PBEsol ΔSCF on r²SCAN+rVV10 geometries gives a surface W atom (bonded to 10 W, and to Cl of the adsorbate; 0.1 Å above the adsorbate-free surface's top heavy atom; one of 2 alike) beside intact adsorbed Si(nPr)Cl3 on bare (110)-oriented tungsten surface (surface concentration Γ = 0.88 nm⁻²) (remark: its lab check passed, but had no case like this; at best metastable, as a reacted form is lower) a W 4f7/2 BE (vs. E$_{F}$, one-point calibration to experiment) of 31.25 eV and a W 4f7/2 binding energy shift relative to the substrate peak of -0.14 eV.